Task: estimate the r2SCAN+rVV10 result for NaLiNpSe3 (P21/m).
Answer: mean Bader charge (Na) 0.85 e, mean Bader charge (Li) 0.90 e, mean Bader charge (Np) 1.90 e and mean Bader charge (Se) -1.22 e